Computed values

Sc6Y2C in Fm-3m; PBEsol; bulk modulus: 50 GPa
Hg2Cd2S3Te in Pc; Stillinger-Weber (force field); bulk modulus: 58 GPa
Ti2ZrS3Se3 in P3m1; rVV10; bulk modulus: 38 GPa
TlLiS in P3m1; PET-OMat-S (machine-learned potential); bulk modulus: 15 GPa
TiCrMo in Imma; MACE-MPA-0 (machine-learned potential); bulk modulus: 179 GPa
In3ScO6 in P-6m2; PBEsol; bulk modulus: 161 GPa
Ag2Y2SeS3 in Cm; PBEsol; bulk modulus: 56 GPa
Co2Ru3Ta in P-6m2; PBEsol; bulk modulus: 274 GPa
Pd2LiCd5 in Cmmm; PET-OMat-S (machine-learned potential); bulk modulus: 74 GPa
AlMo2VC2 in P63/mmc; PBEsol; bulk modulus: 241 GPa
In2Cu6N in Fm-3m; PET-OMAD-S (machine-learned potential); bulk modulus: 122 GPa
AlPdCaSi2 in I-4m2; optB88-vdW; bulk modulus: 90 GPa
Rb2PdCl2FBr in Amm2; PET-MAD-S 1.6+D3(BJ) (machine-learned potential); bulk modulus: 16 GPa
Ti2SiGeO8 in I-4m2; SevenNet-0 (machine-learned potential); bulk modulus: 228 GPa
Rh4Sn3Pb5 in P-43m; PBEsol; bulk modulus: 96 GPa
GePbCSn in P-4m2; MACE-MPA-0 (machine-learned potential); bulk modulus: 58 GPa